{"formula": "CaCo2GeN", "sg": "Cmcm", "xc": "r2SCAN", "formation energy from the elements [eV atom⁻¹]": -0.5}
{"formula": "LiLa2NpS6", "sg": "P21/c", "xc": "r2SCAN", "formation energy from the elements [eV atom⁻¹]": -2.0}
{"formula": "GaZn2Ag6", "sg": "C2/c", "xc": "r2SCAN", "formation energy from the elements [eV atom⁻¹]": 0.0}
{"formula": "Rh2GeAs", "sg": "Pmn21", "xc": "r2SCAN", "formation energy from the elements [eV atom⁻¹]": -0.6}
{"formula": "Mn2CuO6", "sg": "P-31m", "xc": "r2SCAN+U", "formation energy from the elements [eV atom⁻¹]": -1.3}
{"formula": "SnAgCa2", "sg": "P4/mmm", "xc": "r2SCAN", "formation energy from the elements [eV atom⁻¹]": -0.5}
{"formula": "Sc4GeAs2Se", "sg": "P2/m", "xc": "r2SCAN", "formation energy from the elements [eV atom⁻¹]": -1.5}
{"formula": "RhCoAs6", "sg": "C2/m", "xc": "r2SCAN", "formation energy from the elements [eV atom⁻¹]": -0.4}
{"formula": "C12H6O4·2H2O", "sg": "P-1", "xc": "r2SCAN+rVV10", "formation energy from the elements [eV atom⁻¹]": -0.4}
{"formula": "Ga2Au2HfSc", "sg": "P-6m2", "xc": "r2SCAN", "formation energy from the elements [eV atom⁻¹]": -0.7}
{"formula": "MnK2P4O12", "sg": "Cc", "xc": "r2SCAN+U", "formation energy from the elements [eV atom⁻¹]": -2.5}
{"formula": "In2Ni9Zr", "sg": "R-3m", "xc": "r2SCAN", "formation energy from the elements [eV atom⁻¹]": -0.2}